Computed values

HSE06 on r2SCAN geometries predicts that Sn on Ga's site at the As core of the perfect 60° dislocation in GaAs (space group F-43m) (Burgers vector 1/2⟨110⟩, line along ⟨110⟩, glide plane (111), core structure: glide set, with a 5/7 ring and a single period, one defect per 16.0 Å of line) (remark: not checked against measurements; includes the potential of a charged line, which depends on the cell) has a (+1/0) transition level above the bulk valence band maximum for the defect at the dislocation core of 1.03 eV.
DFT (r2SCAN) predicts that substitutional Ni on the In site at the In core of the undissociated 60° dislocation in cubic InP (space group #216) (Burgers vector 1/2⟨110⟩, line along ⟨110⟩, glide plane (111), core structure: glide set, with a 5/7 ring and a single period, one defect per 16.7 Å of line) (remark: not checked against measurements) has a (0/-1) transition level above the bulk valence band maximum for the defect at the dislocation core of 0.67 eV and a 0/-1 charge-state transition energy in the bulk crystal, away from the dislocation, referenced to the bulk valence band edge of 0.40 eV.
DFT (r2SCAN) predicts that substitutional Cu on the Al site at the Al-core 90° Shockley partial in cubic AlAs (space group #216) (Burgers vector 1/6⟨112⟩, line along ⟨110⟩, glide plane (111), core structure: glide set, with the double-period reconstruction, one defect per 16.1 Å of line) (remark: not checked against measurements; includes the potential of a charged line, which depends on the cell) has a (+2/+1) transition level above the bulk valence band maximum for the defect at the dislocation core of 0.87 eV and a (+1/0) transition level above the bulk valence band maximum for the defect at the dislocation core of 0.99 eV.
DFT (r2SCAN) predicts that arsenic on the nitrogen sublattice at a threading edge dislocation with b = 1/3⟨11-20⟩ in hexagonal AlN (space group #186) (Burgers vector 1/3⟨11-20⟩, line along [0001], glide plane (1-100), core structure: 4 ring, one defect per 10.0 Å of line) (remark: not checked against measurements) has a (+2/0) transition level above the bulk valence band maximum for the defect at the dislocation core of 1.36 eV, a (0/-1) transition level above the bulk valence band maximum for the defect at the dislocation core of 3.04 eV, a +2/+1 charge-state transition energy in the bulk crystal, away from the dislocation, referenced to the bulk valence band edge of 0.06 eV and a +1/0 charge-state transition energy in the bulk crystal, away from the dislocation, referenced to the bulk valence band edge of 0.73 eV.
DFT (r2SCAN) predicts that zinc interstitial at the Sb-core 30-degree Shockley partial in cubic AlSb (space group #216) (Burgers vector 1/6⟨112⟩, line along ⟨110⟩, glide plane (111), core structure: glide set, with its core atoms paired along the line, one defect per 17.5 Å of line) (remark: not checked against measurements) has a +2/+1 charge-state transition energy in the bulk crystal, away from the dislocation, referenced to the bulk valence band edge of 0.16 eV and a +1/0 charge-state transition energy in the bulk crystal, away from the dislocation, referenced to the bulk valence band edge of 0.37 eV.
DFT (r2SCAN) gives As substituting for Ga at an undissociated screw dislocation in cubic GaP (space group #216) (Burgers vector 1/2⟨110⟩, line along ⟨110⟩, core structure: glide set, reconstructed with a double period, one defect per 15.4 Å of line) (remark: not checked against measurements) a (+2/+1) transition level above the bulk valence band maximum for the defect at the dislocation core of 0.65 eV, a (+1/0) transition level above the bulk valence band maximum for the defect at the dislocation core of 0.67 eV, a (0/-2) transition level above the bulk valence band maximum for the defect at the dislocation core of 1.07 eV, a +2/+1 charge-state transition energy in the bulk crystal, away from the dislocation, referenced to the bulk valence band edge of 0.43 eV and a +1/0 charge-state transition energy in the bulk crystal, away from the dislocation, referenced to the bulk valence band edge of 0.87 eV.
DFT (r2SCAN) gives Cr replacing Si at the C-core Frank partial of vacancy type in hexagonal SiC (space group #186) (4H, 1/4[0001] Burgers vector, ⟨11-20⟩ line, (0001) fault, lowest core configuration found, one defect per 12.3 Å of dislocation line) (remark: not checked against measurements) a (0/-1) transition level above the bulk valence band maximum for the defect at the dislocation core of 1.56 eV and a 0/-1 charge-state transition energy in the bulk crystal, away from the dislocation, referenced to the bulk valence band edge of 2.22 eV.